First-principles data

formula; symmetry; case; method; remark; result
CsNa4CuO2Se; P4/mmm; -; r2SCAN meta-GGA; -; "lowest zone-center optical phonon frequency (negative if imaginary) 33.77 cm^-1; average ε_∞ 3.535; long-wavelength index of refraction (isotropic average) 1.880"
PtCoO2; R-3m; -; HSE06 hybrid DFT; -; electronic DOS in a window of about ±0.2 eV centered on the Fermi energy 0.058 states/eV per atom
Li₂LuO₆Br; R3̄, No. 148; under 8 GPa; DFT (PBEsol); -; mean atomic volume 9.9 Å3/atom
GePb₁₀C; P3m1, No. 156; -; HSE06 hybrid DFT; -; computed VBM–CBM gap 0.00 eV
Tl₃SeCl; C2/m, No. 12; at the lattice parameters of Tl₃SCl; r2SCAN+rVV10; -; "mean distance to the closest neighbouring atom 2.984 Å; mean distance d_avg of the 6 nearest atoms from the Se site 2.997 Å"
SnGe₄Se₄Te; R3m, No. 160; -; DFT (PBEsol); doubtful: the gap is so narrow that the bands may be inverted; CBM effective mass 0.12 m_0
Rb₂SBr₄; I4/mmm, No. 139; -; GW (G0W0 from PBEsol); -; computed VBM–CBM gap 4.07 eV
HgMgZnS2Se; Pm; -; DFT (PBEsol); -; "directionally averaged hole effective mass (harmonic mean) 0.201 m_0; frequency of the highest optical mode at Γ in the computed cell 337.3 cm^-1; mixing enthalpy with respect to R3m HgZn₂S₂Se and R3m HgMg₂S₂Se 5.524 meV atom⁻¹"